Computed values

Q: What does PBEsol+DMFT give for cubic PdPt7 (Fm-3m)?
A: The largest long-lived d-shell local moment in the paramagnetic state is 0.101 Bohr magnetons and the maximum short-time (τ = 0) d-shell moment is 0.761 Bohr magnetons.

Task: estimate the PBEsol+DMFT result for Pb substituting for Ag in SrAgCrSe3 (P21/m) (1 in 4).
Answer: largest long-lived d-shell local moment in the paramagnetic state 4.073 Bohr magnetons and maximum short-time (τ = 0) d-shell moment 4.176 Bohr magnetons

Task: estimate the PBEsol+DMFT result for a Pt-for-Ge substitution in hexagonal GeMn3 (1 in every 6 substituted).
Answer: largest long-lived d-shell local moment in the paramagnetic state 3.229 Bohr magnetons and maximum short-time (τ = 0) d-shell moment 3.472 Bohr magnetons

Task: estimate the PBEsol+DMFT result for D03 Fe3Ni.
Answer: largest long-lived d-shell local moment in the paramagnetic state 2.043 Bohr magnetons and maximum short-time (τ = 0) d-shell moment 2.478 Bohr magnetons

Task: estimate the PBEsol+DMFT result for orthorhombic MnS2Se2Y2 (Imma).
Answer: largest long-lived d-shell local moment in the paramagnetic state 4.759 Bohr magnetons and maximum short-time (τ = 0) d-shell moment 4.785 Bohr magnetons

Q: What does PBEsol+DMFT give for the (0001) surface of RhAl3 (P63/mmc) (3.9 Å film)?
A: The largest long-lived d-shell local moment in the paramagnetic state is 0.095 Bohr magnetons, the maximum short-time (τ = 0) d-shell moment is 1.122 Bohr magnetons and the quasiparticle mass renormalization is 1.036.

Q: What does PBEsol+DMFT give for a neutral O-site vacancy in tetragonal Cu2LuO4 (I41/a) (cell size N_atoms = 28)?
A: The largest long-lived d-shell local moment in the paramagnetic state is 0.543 Bohr magnetons and the maximum short-time (τ = 0) d-shell moment is 0.897 Bohr magnetons.

Task: estimate the PBEsol+DMFT result for trigonal O8Si2Sr3V (P-3m1).
Answer: largest long-lived d-shell local moment in the paramagnetic state 2.919 Bohr magnetons and maximum short-time (τ = 0) d-shell moment 2.995 Bohr magnetons

Task: estimate the PBEsol+DMFT result for a S-for-O substitution (site 3 of 3) in rhombohedral Cr2O11Ta2 (R-3m) (1 in every 22 substituted).
Answer: largest long-lived d-shell local moment in the paramagnetic state 0.000 Bohr magnetons and maximum short-time (τ = 0) d-shell moment 1.726 Bohr magnetons

Task: estimate the PBEsol+DMFT result for an In-for-Tl substitution in monoclinic AgCl6CrTl2 (C2/m) (1 in every 8 substituted).
Answer: largest long-lived d-shell local moment in the paramagnetic state 3.102 Bohr magnetons and maximum short-time (τ = 0) d-shell moment 3.261 Bohr magnetons

Task: estimate the PBEsol+DMFT result for Co2Ni8Zn (C2/m).
Answer: largest long-lived d-shell local moment in the paramagnetic state 1.158 Bohr magnetons, maximum short-time (τ = 0) d-shell moment 1.710 Bohr magnetons and quasiparticle mass renormalization 2.459

Q: What does PBEsol+DMFT give for the (0 1 0) facet of monoclinic FeCr2S4 (iron chromium sulfide) (C2/m) (6.2 Å slab)?
A: The largest long-lived d-shell local moment in the paramagnetic state is 1.627 Bohr magnetons, the maximum short-time (τ = 0) d-shell moment is 2.505 Bohr magnetons and the quasiparticle mass renormalization is 2.520.

Task: estimate the PBEsol+DMFT result for rhombohedral CoGe2Sr (R-3m).
Answer: largest long-lived d-shell local moment in the paramagnetic state 0.294 Bohr magnetons, maximum short-time (τ = 0) d-shell moment 1.373 Bohr magnetons and quasiparticle mass renormalization 1.438

Q: What does PBEsol+DMFT give for a neutral Ni-on-Ru antisite in Ba3Ru2NiO9 (P-3m1) (30-atom cell) (remark: not the ground state)?
A: The largest long-lived d-shell local moment in the paramagnetic state is 2.081 Bohr magnetons and the maximum short-time (τ = 0) d-shell moment is 2.471 Bohr magnetons.

Task: estimate the PBEsol+DMFT result for the (11-20) facet of trigonal ordered W0.5Mo0.5AlN2 (P3m1) (6.0 Å slab).
Answer: largest long-lived d-shell local moment in the paramagnetic state 0.035 Bohr magnetons and maximum short-time (τ = 0) d-shell moment 1.723 Bohr magnetons

Q: What does PBEsol+DMFT give for a (100)-oriented film of NiPt3 (thickness ~8 Å, V replacing the outermost Ni atoms)?
A: The largest long-lived d-shell local moment in the paramagnetic state is 0.572 Bohr magnetons, the maximum short-time (τ = 0) d-shell moment is 2.007 Bohr magnetons and the quasiparticle mass renormalization is 1.313.